Simulation summary

Compound	Symmetry	Method	Magnetization M [μ_B/atom]
Co8Al12Ge3Si	R-3m	r2SCAN	0.0